DFT results

We ran DFT (PBEsol) on the band of the wag of CH2 bonded to C and N (mixed with the umbrella of CH3 bonded to C; twist of CH2 bonded to C and N; one mode per cell) at the reacting site after the step O-H* + (O)2Hf(NEtMe)2* → (O)3Hf(NEtMe)* + HNEtMe (earlier: Hf(NEtMe)4 binds at O-H and loses NEtMe as HNEtMe, then the grafted group loses NEtMe as HNEtMe to another O-H) on amorphous SiO2 with 4.1 OH per nm² (1.5 nm² cell) (remark: not checked against measurements; one small patch, and a learned potential made the glass; the product may have lower forms) and found that its infrared band strength per cell for out-of-plane polarisation is 7.7 km/mol.